| formula | theory | length of the breaking Ta-O bond in the transition state [Å] | magnitude of the TS imaginary frequency with the slab atoms held fixed [cm⁻¹] | q$_{ads}$(TS), net Bader charge [e] | zero-point energy contribution to the forward activation barrier [eV] |
|---|---|---|---|---|---|
| dissociation of adsorbed Ta(CH$_{3}$O)$_{5}$(NH) to adsorbed Ta(CH$_{3}$O)$_{4}$(NH) and CH$_{3}$O on N-terminated ε-TaN(10$\bar{1}$1) | rev-vdW-DF2 | 2.59 | 64 | -1.45 | -0.01 |